Simulation summary

r²SCAN-D4//ωB97X-D3(BJ) predicts that the gas-phase ion-pair formation e⁻ + TiCl3Br → TiCl3⁺ + Br⁻ + e⁻ (remark: not checked against measurements) has an Eth (thermochemical, 0 K) of 8.86 eV.
r²SCAN ΔSCF gives an In atom (with a share of the trapped electrons; neighbours O at 2.19 and 2.21 Å; nearest metal Zn at 3.09 Å; 3.0 Å from the defect) at interstitial H (charge -1; as a hydroxyl; nearest metals Ga at 2.6 Å, Zn at 2.6 Å, Ga at 2.7 Å, Zn at 2.7 Å and In at 3.0 Å) in amorphous InGaZnO4 (cooled at 270 K/ps) (remark: not checked against measurements; a learned potential made the glass; it may ionize in a larger cell; metals trap two of the electrons, and in HSE06 such forms are almost never as stable as charge +1; includes a lasting rearrangement of the glass; without the cell's charged background, about 0.2 eV higher per unit of positive charge) a core-electron binding energy shift ΔCEBE of In 3d from the In mean in the defect-free film of -0.81 eV.